m-hafnium oxide, pair made of W at the Hf position and Ba at the Hf position, charge +1, spin 1/2, about C1 symmetry, nucleus: W with 7 O at 1.79 to 2.25 Å, part of the defect, 4.68 Å from the atom with the most spin | HSE06 (remark: a lower, rearranged state exists) | net spin on the atom (in its Voronoi cell) 0.000 electrons
SiO2(101) (α-cristobalite, 4.9 single silanols/nm²), band of the antisymmetric C-H stretch of CH3 bonded to Al (2 modes per cell) at the reacting site after the step O-SiMe3* + AlMe2(OiPr) → O-AlMe(OiPr)* + SiMe4 (earlier: SiMe3(NMe2) binds at O-H and loses NMe2 as HNMe2), supercell cross-section 1.6 nm² | PBEsol (remark: such values missed their lab check in r2SCAN+rVV10; the product may have lower forms) | harmonic wavenumber (intensity-weighted mean) 3026 cm-1
interstitial hydrogen in amorphous indium gallium zinc oxide (In:Ga:Zn = 3:1:1), N = 168 atoms, sample 6, EF − E_CBM = 0, with respect to ½H2 | HISS (remark: a learned potential made the glass; not checked against measurements) | formation energy at the most stable site (charge +1) -0.89 eV
dissociation of adsorbed CH3CH2I into adsorbed CH2CH2I and H on Rh(111) at an EtCp precoverage of 1.9 nm⁻², cell cross-section 1.57 nm^2 | RPBE//rev-vdW-DF2 (remark: the barrier may be too high, as the path starts above the reactants' lowest state; only an estimate, as no saddle converged; a reactant or product has no intact minimum; the clean surface's cell may differ in width; further bonds break past the saddle) | energy of the transition state less that on the clean surface, both relative to the gas 1.54 eV
Si/C co-substituted wurtzite Al0.75Sc0.25N (8.33% of cation sites Si, 8.33% of anion sites C), fully relaxed, one Al32Sc12Si4C4N44 SQS, lowest unconstrained polarization switching pathway found for 48 f.u. | r2SCAN (remark: not checked against measurements) | switching barrier 83.1 meV per formula unit
Ru(0001) surface with a (2×2) overlayer of O in hcp hollows at 0.25 ML coverage, band of the C-H stretch of CH3 bonded to N (the lower in wavenumber of 2 such; one mode per cell) at the reacting site after the step SiMe3(NMe2) → SiMe3* + NMe2*, supercell cross-section 1.0 nm² | rev-vdW-DF2 (remark: such values missed their lab check in r2SCAN+rVV10; the product may have lower forms) | harmonic wavenumber 2574 cm-1
4H-silicon carbide (space group P63mc), interstitial Ni atom, 4H phase, charge q = 0 | r²SCAN + T-matrix (remark: not checked against measurements) | lowest resonant phonon-scattering frequency (sharp or broad, from the scattering phase shifts) 4.9 THz
reaction SiH3N(CH3)2* → SiH2N(CH3)2* + H* on Si-terminated MnP-type RhSi(011) (axes b < a < c) precovered with 3.8 PF3 per nm², cell cross-section 1.58 nm^2 | harmonic transition-state theory on rev-vdW-DF2 (remark: this method missed its lab check on clean surfaces' barriers; the layer rearranges into a higher form than its reference, and a lower one may exist; an adsorbed state may be short-lived; it may split as it lands; may be too fast, as any rise to the separated fragments isn't counted) | log10 of the forward rate constant in s⁻¹ (200 °C) 13.0 | log10 of the forward rate constant in s⁻¹ (300 °C) 13.0 | log10 of the forward rate constant in s⁻¹ (400 °C) 13.0